First-principles data

HSE06 predicts that delafossite AgInO2 [R-3m] has a calculated largest eigenvalue gap in the neighborhood of the Fermi level of 1.660 eV and a calculated HOMO-LUMO gap of 1.660 eV. Experiment gives AgInO2 (R-3m) a band gap of 1.92 eV (α, delafossite).
r²SCAN+rVV10 gives VCr2Mn3 [P4/mmm] a N(E) within ~0.4 eV of E_F of 1.189 states/eV per atom.